First-principles data

Ru7LiN (Amm2) was studied in r²SCAN, where its density equals 10.75 g/cm³, its energy above competing phases equals 63 meV/atom, its cohesive energy equals 5.65 eV/atom and its states at Fermi level equals 0.71 per eV per atom. Within r²SCAN, Sr2Ta5Fe4Co2Sb5S2 (I-4m2) is found to have a density of 9.43 g/cm³, a cohesive energy of 4.97 eV/atom and a states at Fermi level of 0.024 per eV per atom. Within r²SCAN, Ga3In5Sr3BaGe15 (R3) is found to have a density of 5.53 g/cm³, an energy above competing phases of 36 meV/atom and a cohesive energy of 3.48 eV/atom. LiNiCr(PO4)2 (Pmn21) was studied in r2SCAN+U, where its density equals 3.94 g/cm³ and its energy above competing phases equals 16 meV/atom.